Simulation summary

According to r²SCAN on HSE06 geometries, the Ga<sub>Ge</sub>–Si<sub>Ge</sub> center in rutile germanium dioxide (P4<sub>2</sub>/mnm) (charge +1, spin 1, about Cs symmetry, nucleus: Ge with 6 O at 1.82 to 1.98 Å, 1.98 Å from the atom with the most spin) (remark: the isotropic part lacks core polarization) has an isotropic ⁷³Ge hyperfine coupling a of 4.10 MHz and an axial ⁷³Ge hyperfine coupling b (A∥ = a + 2b) of 0.13 MHz.

At the HSE level, the C<sub>Ge</sub>–S<sub>Ge</sub> center in diamond-cubic germanium (Fd-3m) (at the measured lattice, charge +1, spin 1/2, about C3v symmetry, nucleus: Ge with 4 Ge at 2.44 to 2.46 Å, 3.52 Å from the atom with the most spin, mean of 3 alike) (remark: the isotropic part lacks core polarization) shows an isotropic ⁷³Ge hyperfine coupling a of -13.7 MHz and an axial ⁷³Ge hyperfine coupling b (A∥ = a + 2b) of -2.37 MHz.